DFT results

DFT (PBEsol) predicts that the (10-10) surface of TaMnGe [P-62m] (16.7 Å film) has an average distance from each atom to its closest neighbor of 2.465 angstrom, a film thickness (nucleus to nucleus) of 15.47 angstrom and a min. internuclear distance of 2.334 angstrom. r²SCAN+rVV10 gives TiMo7 [R-3m] an electronic density of states near the Fermi level (within about 0.4 eV) of 0.502 states/eV per atom.